{"compound": "Nb2Pt2Ag5Pd3", "space_group": "Cm", "method": "SCAN+rVV10", "remark": "doubtful: it includes the strain energy of another functional's geometry", "energy of mixing from NbPtPd4 and NbPtAg4 in the Cmmm structure [meV/atom]": -28.95}